DFT results

compound	space group	case	theory	remark	result	experimental value
In5 K1 S8	#12	reaction: uptake_O2	the RPA on a reaction (on r²SCAN's orbitals, with some energies from r²SCAN)	with the correction of another form of a product	RPA-calculated energy liberated on incorporation of O2 4.39 eV per molecule	-
Cr1 H1 Li1 O7 P2	#2	-	r²SCAN+U	-	incompressibility 45 GPa	-
Ga5 Li3 Mn8	#221	-	DFT-r2SCAN	-	crystallographic density D_x 5.79 g/cm³; energy above the convex hull of competing phases 64 meV per atom; energy of cohesion 2.97 eV atom⁻¹; total DOS at the Fermi energy 0.28 per eV per atom	-
Al2 Li1 Ni1 O4	#12	-	r²SCAN+U	-	atomic volume 8.9 Å^3/atom	-
Mn2 N1 Ti4	#227	-	DFT-r2SCAN	-	maximum on-site magnetic moment 2.80 μ_B; μ_0M_s 0.32 T; abs((N_↑ − N_↓)/(N_↑ + N_↓)) at E_F 1 %; energy of the lowest non-ferromagnetic order relative to the ferromagnetic state 71 meV per magnetic atom	-
Si1 Te4 Zr1	#36	-	r²SCAN+rVV10	-	calculated E_g 0.50 eV	-
Hf1 Mo1 Sb1	#139	-	DFT-r2SCAN	-	incompressibility 108 GPa	-
Cu1 Ni4 Pd4	#139	double counting: fixed, bands: r2scan, kelvin: 600	r²SCAN+DMFT at 600 K with a fixed double counting	-	smaller of the magnetic-ion shares of the valence and conduction band edge states in DMFT, taken as 0 when no gap exists or a wide band sets it 0.00 %	-
B2 Fe1 O6 V1	#14	-	G0W0 from HSE06	-	G0W0/HSE06 lowest spin-allowed direct bandgap 3.54 eV; spin splitting of the conduction band edge (HSE06+G0W0) 0.00 eV; bandgap from single-shot GW on top of HSE06 3.41 eV; splitting between majority- and minority-spin valence band edges in HSE06-based G0W0 0.00 eV	-
C2 Hf1 N5 Sc1	#2	-	HSE06+D3	-	atomic volume 12.9 Å^3/atom	-
Mg2 O7 Ru2	#98	-	DFT-HSE06	-	calculated direct band gap 1.75 eV	-
MnAlO3	Pnma	-	DFT-HSE06	the magnetic order is undecided	maximum on-site magnetic moment 3.37 μ_B; μ_0M_s 0.00 T	-
Li5Mn2CrTi2O10	C2/m	-	r²SCAN+U	-	crystallographic density D_x 3.92 g/cm³	-
La5 P3 Te1	#8	-	DFT-HSE06	-	maximum on-site magnetic moment 0.05 μ_B; μ_0M_s 0.01 T	-
SiO2	I-42d	-	DFT-r2SCAN	-	incompressibility 201 GPa	SiO2 (amorphous, fused quartz): bulk modulus = 36.5 GPa (approximate)
Al1 C3 N5	#63	-	r²SCAN+rVV10	-	formation enthalpy -0.12 eV atom⁻¹	-
Mo4 N8 Nb1 Zr3	#6	(103) face	DFT-r2SCAN	-	surface energy per unit area 1.98 J m⁻²	-
C4 Cr1 Sc3	#71	j: 0.5, double counting: fixed, bands: pbesol, kelvin: 600	PBEsol+DMFT at 600 K with J = 0.5 eV and a fixed double counting	-	smaller of the magnetic-ion shares of the valence and conduction band edge states in DMFT, taken as 0 when no gap exists or a wide band sets it 0.00 %	-
Fe1 Ga4 Pd3	#146	double counting: fixed, bands: pbesol, kelvin: 600	PBEsol+DMFT at 600 K with a fixed double counting, paramagnetic	-	PM-state E_gap (DMFT) 0.0 eV; m*/m_band (DMFT) 2.58; linear specific-heat coefficient γ (DMFT, per f.u.) 32.6 mJ/(mol K²); largest long-lived local moment of the paramagnet along a single axis from dynamical mean-field theory 1.60 μ_B; largest DMFT instantaneous local moment m_inst along the spin quantisation axis 2.20 μ_B	-
Mn1 O2 Ru3 Zr8	#166	(0001) face	DFT-r2SCAN	-	surface energy per unit area 1.91 J m⁻²	-
Li1 O2	#166	-	r²SCAN+rVV10	-	formation enthalpy -1.04 eV atom⁻¹	-
Au2 O5 Ti2	#12	spin polarization neglected	r²SCAN+U	-	atomic volume 13.0 Å^3/atom	-
F1 Te1 V1	#65	-	r²SCAN+rVV10	-	net magnetization 0.00 Bohr magnetons per atom	-
Bi1 Ga1 Hg4 S4	#216	-	r²SCAN+rVV10	-	net magnetization 0.00 Bohr magnetons per atom	-
Sr3YSb3	R3c	no spin	DFT-r2SCAN	-	atomic volume 33.6 Å^3/atom	-
Fe3NbO6	Cc	-	DFT-HSE06	-	calculated E_g 0.95 eV	-
Zn3GaN3	C2/c	-	DFT-r2SCAN	-	atomic volume 11.6 Å^3/atom	-
ScAlP2	P3m1	-	r²SCAN+rVV10	-	atomic volume 19.6 Å^3/atom	-
Ba2 Mo1 N2	#148	-	DFT-r2SCAN	-	formation enthalpy -0.73 eV atom⁻¹	-
Co3Ge	P63/mmc	double counting: fixed, bands: r2scan, kelvin: 600	r²SCAN+DMFT at 600 K with a fixed double counting	-	smaller of the magnetic-ion shares of the valence and conduction band edge states in DMFT, taken as 0 when no gap exists or a wide band sets it 0.00 %	-
Fe2Rh3Si	C2/m	-	DFT-r2SCAN	-	maximum on-site magnetic moment 3.31 μ_B; μ_0M_s 0.00 T; abs((N_↑ − N_↓)/(N_↑ + N_↓)) at E_F 0.00 %; energy of the lowest non-ferromagnetic order relative to the ferromagnetic state -36 meV per magnetic atom	-
Mn6 Ta1 Ti1	#225	-	DFT-r2SCAN	-	crystallographic density D_x 7.99 g/cm³; energy above the convex hull of competing phases 92 meV per atom; energy of cohesion 3.99 eV atom⁻¹; total DOS at the Fermi energy 0.66 per eV per atom	-